Simulation summary

When the I<sub>Te</sub> defect in trigonal HgZn<sub>3</sub>S<sub>3</sub>Te (space group P3m1) (substitution level 1/4) is calculated with DFT-HSE06, the theoretical widest gap near the Fermi level is 1.094 eV and the theoretical gap between filled and empty levels is 0.000 eV.
When the Cr<sub>Mn</sub> defect in tetragonal MnBi<sub>2</sub>S<sub>4</sub> (space group I4<sub>1</sub>/amd) (substitution level 1/4) is calculated with DFT (LDA), the theoretical widest gap near the Fermi level is 0.437 eV and the theoretical gap between filled and empty levels is 0.000 eV.